Compound  Space group  System  Theory  Density of electronic states g(E) within roughly 0.2 eV on either side of the Fermi level [states/eV per atom]
NiAg<sub>2</sub>Sn<sub>2</sub>  P-6m2, hexagonal  -  PBEsol+SOC  0.389
Sn<sub>2</sub>Si<sub>3</sub>C<sub>3</sub>  Pm, monoclinic  on the lattice of Ge2Si3C3  DFT-r2SCAN  0.192